DFT results

| compound | space group | case | theory | remark | magnetic moment [μ_B/atom] |
|---|---|---|---|---|---|
| spinel MnNi2O4 | - | - | LDA | doubtful | 0.05 |
| Fe2 Ni1 P1(100) | I-4 | 8.9 Å film | GGA-PBEsol | - | 1.02 |
| Cu1 O6 Rh1 Sr2 | - | (100)-oriented film, about 10 Å thick, with N for the outermost O | HSE | - | 0.30 |
| LaSnO | - | (100) film, about 10 Å thick (on the ordered crystal's own axes), with Gd for the outermost La | HSE | - | 0.93 |
| Ag1 Rh1 Ti4 | - | (110)-oriented film, about 8 Å thick, with Au for the outermost Rh | LDA | - | 0.23 |
| Ni6 Pt1 Zn2 | C2/m | - | BEEF-vdW | - | 0.23 |
| Ni5Sn | Cmmm | (100) surface, 3.7 Å film | GGA-PBEsol | doubtful | 0.36 |
| Cr1 K1 Se1 Te1 | R3m | - | r2SCAN+rVV10 | - | 0.75 |